Calculations on an O atom (bonded to 1 In and 2 Ga; to 2 Ga and 1 Zn without the defect; 1.94 Å from the defect) at an O vacancy (charge +2; the missing O was bonded to 2 Ga and 2 Zn; nearest metals Ga at 2.1 Å, Zn at 2.2 Å, Zn at 2.3 Å, Ga at 2.3 Å and In at 3.4 Å) in a-InGaZnO4 (cooling rate 3 K/ps) with HSE06 on r2SCAN geometries (remark: such values missed their lab check; a learned potential made the glass; the sign means little, as η is near 1) yield a C_Q(¹⁷O) of 4.15 MHz.